First-principles data

| compound | space group | system | functional | remark | result |
|---|---|---|---|---|---|
| cubic boron arsenide | - | beryllium-vacancy pair (BeB–VB) | DFT-HSE06 | - | transition level above valence band (0/-1) 0.44 eV; transition level below conduction band (0/-1) 1.39 eV; transition level above valence band (-1/-2) 1.05 eV; transition level below conduction band (-1/-2) 0.78 eV; transition level above valence band (-2/-3) 1.54 eV; transition level below conduction band (-2/-3) 0.29 eV |
| RbVO2(SeO4)·3H2O | P21 | (100) surface, ending in H over O and O | DFT-r2SCAN | - | filled surface states above valence top 0.15 eV; tensile surface stress averaged over directions -0.1 N/m |
| CsLiHgS2 | Cmme | antisite mercury on the cesium sublattice (HgCs) | r²SCAN+rVV10 with HSE06 band edges | - | emission width at 300 K (electron capture at charge +1) 0.64 eV |
| ZrCoBi | F-43m | Sn on Bi's site, in the growth that favours it most | r²SCAN with HSE06 band edges | - | formation energy with Fermi level at valence band top (charge 0) 0.45 eV; formation energy with Fermi level at valence band top (charge -1) 0.46 eV |
| Sr2ZrO4 | Pbam | electron self-trapping | DFT-r2SCAN | - | trapping energy 0.30 eV; level below conduction band 1.37 eV; distortion energy 1.07 eV; hopping barrier 0.13 eV |
| rock-salt PbTe | Fm-3m | F on Te's site | r²SCAN+rVV10 with HSE06 band edges | - | transition level above valence band (+1/-1) 0.91 eV; transition level below conduction band (+1/-1) 0.23 eV |
| C24H24Cl6Cu2N4O8 | P-1 | (010) slab, terminated by H (out of CH2) over H (out of CH), C (out of CH2), H (out of CH), Cl (out of HCl), CO (out of C3OH), a half-occupied layer of H, Cl (out of N2Cl) and C, from the bulk band edges | r²SCAN+rVV10 | - | electron affinity 4.2 eV |
| quartz-type boron arsenate | P3_121 | antisite arsenic on the boron sublattice (AsB) | r²SCAN with HSE06 band edges | further charges may be stable | transition level above valence band (+2/0) 2.89 eV; transition level below conduction band (+2/0) 3.68 eV |
| Ba3Hf2O7 | I4/mmm | (112) slab, terminated by Ba (out of BaO) over O (out of BaO) and 2 O, from the bulk band edges | DFT-r2SCAN | - | electron affinity 0.1 eV |
| ceria (CeO2) | - | fluorine dopant on an oxygen site (FO) | r²SCAN with HSE06 band edges | further charges may be stable | unpaired electrons (charge +1) 0.00; unpaired electrons (charge 0) 1 |
| Y5TiN6 | C2/m | neutral vacancy on the titanium sublattice (VTi), Ti-rich | DFT-r2SCAN | - | unrelaxed formation energy 9.19 eV; change of net moment 0.0 μB |
| Al3O3N | Pnma | (110) surface, ending in half a plane of Al over Al2O3N and Al | DFT-r2SCAN | - | empty surface states below conduction bottom 0.91 eV; tensile surface stress averaged over directions 3.7 N/m |
| zinc cyanamide | I-42d | zinc vacancy migration, ion charge: 2, path: the easiest | HSE06 on a learned potential's paths | - | migration barrier 0.67 eV |
| Zr4Fe4Si7 | I4/mmm | (110) slab, terminated by a half-occupied layer of Si over a half-occupied layer of Fe, a half-occupied layer of Si and 2 Si | DFT-r2SCAN | - | work function 4.6 eV |
| RbNaS | P4/nmm | S vacancy | r²SCAN+rVV10 with HSE06 band edges | further charges may be stable | emission width at 300 K (electron capture at charge +2) 0.42 eV |
| BiMgVO5 | P21/c | (10-2) surface, ending in half a plane of O over half a plane of O and Mg, from the bulk band edges | DFT-r2SCAN | - | electron affinity 4.3 eV |